Compound  Case  Method  Remark  Potential step (top vacuum minus bottom vacuum) [mV]
PtSSe (Se-Pt-S from the top) on PtSe2 halfway between AbC AcB and AbC BaC stacking  sites lettered from the bottom, anions in capitals, strained to a common lattice  rev-vdW-DF2  not checked against measurements  465.2